Simulation summary

[transition-state theory on r2SCAN+rVV10] pristine W(110), dichlorobis(cyclopentadienyl)hafnium adsorbed on a full inhibitor layer of aniline (bound by aniline → C6H6N* + ½ H2; 2.0 per nm²), surface cell area 1.48 nm², p = 10 Pa (remark: not checked against measurements; with estimated vibrations): log10(equilibrium coverage) of the molecularly adsorbed species at 250 °C, as a fraction of sites and with reactions neglected = -4.3
[transition-state theory on rev-vdW-DF2//r2SCAN+rVV10] Si(110), with one H on each top Si atom, methylsilane adsorbed, 1.25 nm² cell, gas at 10 Pa (remark: not checked against measurements): log10(equilibrium coverage) of the molecularly adsorbed species at 250 °C, as a fraction of sites and with reactions neglected = -9.0
[transition-state theory on ωB97M-V//r2SCAN+rVV10] a-SiO₂ with a Si-CH₃ coverage of 4.1 nm⁻², methoxo(methyl)bis(methylcyclopentadienyl)hafnium adsorbed, surface cell area 1.45 nm², p = 10 Pa (remark: not checked against measurements; one patch of a glass that a learned potential made; the slab may have a lower form): log10(equilibrium coverage) of the molecularly adsorbed species at 250 °C, as a fraction of sites and with reactions neglected = -7.3
[transition-state theory on r2SCAN+rVV10] a-Si₂N₂O with NH₂, OH and NH surface densities of 1.7, 3.4 and 3.4 nm⁻², butanethiol adsorbed, surface cell area 1.18 nm², p = 10 Pa (remark: not checked against measurements; one patch of a glass that a learned potential made; the slab has a lower form): log10(equilibrium coverage) of the molecularly adsorbed species at 250 °C, as a fraction of sites and with reactions neglected = -6.6
[transition-state theory on optB88-vdW//r2SCAN+rVV10] a-Si₃N₄ with an areal density of 4.3 per nm² for NH₂ and 4.3 per nm² for NH, MoCl5 adsorbed on a full inhibitor layer of 2,2,6,6-tetramethyl-3,5-heptanedione (enol) (bound by Hthd + NH2* → C11H19O2* + NH3; 1.7 per nm²), surface cell area 1.16 nm², p = 10 Pa (remark: not checked against measurements; its electronic state is in doubt; one patch of a glass that a learned potential made; the slab has a lower form; with estimated vibrations): log10(equilibrium coverage) of the molecularly adsorbed species at 400 °C, as a fraction of sites and with reactions neglected = -6.3
[transition-state theory on r2SCAN+rVV10] pristine Ru(0001), tetrakis(dimethylamido)hafnium adsorbed on a full inhibitor layer of benzenethiol (bound by PhSH → C6H5* + S* + ½ H2; 1.9 per nm²), less one molecule per cell,, surface cell area 1.57 nm², p = 10 Pa (remark: not checked against measurements; with estimated vibrations): log10(equilibrium coverage) of the molecularly adsorbed species at 250 °C, as a fraction of sites and with reactions neglected = -1.4
[transition-state theory on r2SCAN+rVV10] bare (100) face of TiN, benzotriazole adsorbed, surface cell area 1.16 nm², p = 10 Pa (remark: not checked against measurements): log10(equilibrium coverage) of the molecularly adsorbed species at 250 °C, as a fraction of sites and with reactions neglected = 0.0
[transition-state theory on optB88-vdW//r2SCAN+rVV10] pristine Mo(110), MoO2Cl2 adsorbed on a full inhibitor layer of butylamine (bound by BuNH2 → C4H10N* + ½ H2; 5.9 per nm²), less one molecule per cell,, surface cell area 1.54 nm², p = 10 Pa (remark: not checked against measurements; it binds more strongly between the inhibitors; the adsorbed precursor is ionized, so this holds only at about one per cell; with estimated vibrations): log10(equilibrium coverage) of the molecularly adsorbed species at 400 °C, as a fraction of sites and with reactions neglected = -5.6
[transition-state theory on r2SCAN+rVV10] non-crystalline Al₂O₃ with 7.2 surface OH groups per square nanometer, MoCl5 adsorbed on a full inhibitor layer of hexafluoroacetylacetone (enol) (bound by Hhfac + OH* → C5HO2F6* + H2O; 2.7 per nm²), less one molecule per cell,, surface cell area 1.11 nm², p = 10 Pa (remark: not checked against measurements; one patch of a glass that a learned potential made; the slab has a lower form; with estimated vibrations): log10(equilibrium coverage) of the molecularly adsorbed species at 400 °C, as a fraction of sites and with reactions neglected = -6.6
[transition-state theory on optB88-vdW//r2SCAN+rVV10] non-crystalline TiO₂ with 4.1 surface OH groups per square nanometer, MoO2Cl2 adsorbed on a full inhibitor layer of (dimethylamino)trimethylsilane (bound by SiMe3(NMe2) + H* → SiC3H9* + C2H7N; 3.4 per nm²), surface cell area 1.46 nm², p = 10 Pa (remark: not checked against measurements; one patch of a glass that a learned potential made; with estimated vibrations): log10(equilibrium coverage) of the molecularly adsorbed species at 400 °C, as a fraction of sites and with reactions neglected = -8.8
[transition-state theory on ωB97M-V//r2SCAN+rVV10] non-crystalline HfO₂ with 6.7 surface OH groups per square nanometer, methoxo(methyl)bis(methylcyclopentadienyl)hafnium adsorbed on a full inhibitor layer of bis(dimethylamino)dimethylsilane (bound by SiMe2(NMe2)2 + H* → SiC4H12N* + C2H7N; 1.7 per nm²), less one molecule per cell,, surface cell area 1.19 nm², p = 10 Pa (remark: not checked against measurements; one patch of a glass that a learned potential made; with estimated vibrations): log10(equilibrium coverage) of the molecularly adsorbed species at 250 °C, as a fraction of sites and with reactions neglected = -0.9
[transition-state theory on r2SCAN+rVV10] pristine Cu(111), ethanethiol adsorbed, surface cell area 0.88 nm², p = 10 Pa: log10(equilibrium coverage) of the molecularly adsorbed species at 250 °C, as a fraction of sites and with reactions neglected = -3.8